First-principles data

Q: What does DFT (LDA) give for 2H-AsIn ((0001) biaxial strain, ε = -1.5%)?
A: The E_strained − E_unstrained is 5.087 meV atom⁻¹ and the mean in-plane stress (negative in compression) is -1.995 GPa.

Task: estimate the PET-OMAD-S (machine-learned potential) result for In2GaP3 in I-4m2 (-2.25% biaxial strain in the (001) plane, other dimensions held).
Answer: E_strained − E_unstrained 11.88 meV atom⁻¹ and mean in-plane stress (negative in compression) -3.775 GPa

Q: What does DFT-PBEsol give for zinc titanium nitride (ZnTiN2) in No. 122 (+1.12% [001]/[100] shear strain)?
A: The E_strained − E_unstrained is 0.371 meV atom⁻¹ and the τ_shear is 0.901 GPa.

Q: What does DFT-PBEsol give for yttrium scandium gold germanide (YScAu2Ge2) in No. 156 (ε_biax = +1.6% in the (0001) plane, all other strains zero)?
A: The E_strained − E_unstrained is 8.936 meV atom⁻¹ and the mean in-plane stress (negative in compression) is 4.462 GPa.

Q: What does MACE-MPA-0 (machine-learned potential) give for barium zirconium titanium oxide (Ba2ZrTiO6) in No. 225 (uniaxial strain ε = +0.75% along [111])?
A: The E_strained − E_unstrained is 0.564 meV atom⁻¹ and the uniaxial stress σ (positive in tension) is 1.682 GPa.

Task: estimate the PET-OMat-S (machine-learned potential) result for chromium tin oxide (CrSnO2) in No. 194 ((11-20) biaxial strain, ε = +1.5%).
Answer: E_strained − E_unstrained 5.661 meV atom⁻¹ and mean in-plane stress (negative in compression) 4.091 GPa

Task: estimate the DFT-PBEsol result for Al5AsP2Sb2 in No. 160 ((0001) biaxial strain, ε = -2%).
Answer: E_strained − E_unstrained 8.955 meV atom⁻¹ and mean in-plane stress (negative in compression) -3.047 GPa

Task: estimate the DFT (LDA) result for B2GaP3 in No. 156 ((0001) biaxial strain, ε = -0.8%).
Answer: E_strained − E_unstrained 1.623 meV atom⁻¹

Task: estimate the PET-MAD-S 1.6 (machine-learned potential) result for LaAl2Si2 in P-3m1 (+3% biaxial strain in the (0001) plane).
Answer: E_strained − E_unstrained 14.23 meV atom⁻¹ and mean in-plane stress (negative in compression) 3.281 GPa

Q: What does DFT-PBEsol give for CN in No. 58 ((010) biaxial strain, ε = +0.8%)?
A: The E_strained − E_unstrained is 2.322 meV atom⁻¹ and the mean in-plane stress (negative in compression) is 8.044 GPa.

Task: estimate the Tersoff (force field) result for Ge5Si3 in No. 160 (uniaxial strain ε = -1.2% along [11-20]).
Answer: E_strained − E_unstrained 1.417 meV atom⁻¹ and uniaxial stress σ (positive in tension) -1.739 GPa

Task: estimate the DFT-HSE06 result for Pt8NiPd intermetallic in No. 83 ((001) biaxial strain, ε = -0.8%) (remark: doubtful).
Answer: E_strained − E_unstrained 1.776 meV atom⁻¹ and mean in-plane stress (negative in compression) -2.402 GPa

Q: What does r2SCAN+rVV10+SOC give for tin cadmium selenide (SnCd4Se5) in No. 82 ((001) biaxial strain, ε = +1%)?
A: The E_strained − E_unstrained is 0.512 meV atom⁻¹ and the mean in-plane stress (negative in compression) is 0.269 GPa.

Q: What does PET-MAD-S 1.6 (machine-learned potential) give for francium lutetium silver bromide (Fr2LuAgBr6) in No. 225 (uniaxial strain ε = +0.75% along [110])?
A: The E_strained − E_unstrained is 0.153 meV atom⁻¹ and the uniaxial stress σ (positive in tension) is 0.188 GPa.

Q: What does DFT-PBEsol give for AgAl3As2Te2 in No. 115 ((100) biaxial strain, ε = +0.8%)?
A: The E_strained − E_unstrained is 1.163 meV atom⁻¹ and the mean in-plane stress (negative in compression) is 0.885 GPa.

Task: estimate the SevenNet-0+D3(BJ) (machine-learned potential) result for scheelite-type O4ScV in No. 88 ((001) biaxial strain, ε = +1.5%).
Answer: E_strained − E_unstrained 4.291 meV atom⁻¹ and mean in-plane stress (negative in compression) 4.171 GPa

Q: What does DFT-PBEsol give for Sc2S2Te in Immm (+4.5% biaxial strain in the (100) plane, other dimensions held)?
A: The E_strained − E_unstrained is 37.75 meV atom⁻¹ and the mean in-plane stress (negative in compression) is 4.936 GPa.

Q: What does DFT-r2SCAN give for GeSi3 in R3m (+0.8% biaxial strain in the (0001) plane)?
A: The E_strained − E_unstrained is 1.749 meV atom⁻¹ and the mean in-plane stress (negative in compression) is 1.738 GPa.

Q: What does rev-vdW-DF2 give for PSi in No. 164 ((0001) biaxial strain, ε = -1%)?
A: The E_strained − E_unstrained is 2.423 meV atom⁻¹ and the mean in-plane stress (negative in compression) is -1.891 GPa.

Task: estimate the MACE-MPA-0 (machine-learned potential) result for lutetium cobalt germanide (LuCo2Ge2) in No. 139 (uniaxial strain ε = -3% along [001]).
Answer: E_strained − E_unstrained 5.832 meV atom⁻¹ and uniaxial stress σ (positive in tension) -3.976 GPa

Task: estimate the PET-OMat-S (machine-learned potential) result for aluminum lead oxide (AlPbO3) in No. 162 (uniaxial strain ε = +0.5% along [11-20]).
Answer: E_strained − E_unstrained 0.185 meV atom⁻¹ and uniaxial stress σ (positive in tension) 0.777 GPa

Q: What does DFT-HSE06 give for PtNiCuAl3 intermetallic in No. 156 (uniaxial strain ε = -2.4% along [1-100]) (remark: doubtful)?
A: The E_strained − E_unstrained is 4.357 meV atom⁻¹.

Task: estimate the GFN1-xTB (tight binding) result for Ge3Si2Sn in No. 156 ((0001) biaxial strain, ε = -1.5%).
Answer: E_strained − E_unstrained 5.082 meV atom⁻¹ and mean in-plane stress (negative in compression) -2.152 GPa

Q: What does PET-OMAD-S+D3(BJ) (machine-learned potential) give for SiTe in Cmc21 (-3% biaxial strain in the (010) plane, other dimensions held) (remark: doubtful: it relaxed to a cell whose proportions differ from the given one's by over 8%)?
A: The E_strained − E_unstrained is 13.30 meV atom⁻¹ and the mean in-plane stress (negative in compression) is -2.998 GPa.